Computed values

WGe2(102) surface (space group Pnma) by RPBE => work function Φ 4.32 eV
Co4Rh (space group I4/m), (310) surface by r2SCAN => work function Φ 4.90 eV
MnFeGa(10-12) surface (space group P63/mmc) by r2SCAN => work function Φ 4.29 eV
AlGeO2(01-18) surface (space group R-3m) by r2SCAN => work function Φ 4.51 eV
NbW7(113) surface (space group P4/mmm) by r2SCAN => work function Φ 4.42 eV
Co2ZnSi(331) surface (space group Fm-3m) by r2SCAN => work function Φ 4.56 eV
LaAgAl2(101) surface (space group Cmcm) by r2SCAN => work function Φ 3.71 eV
C54 TiGe2(010) surface (space group Fddd) by r2SCAN => work function Φ 4.61 eV